Calculated properties

crystal & space group & method & shear modulus [GPa] & Young's modulus [GPa] \\
\hline
HoAu2 & I4/mmm, no. 139 & DFT-PBE & 39.3 & 104 \\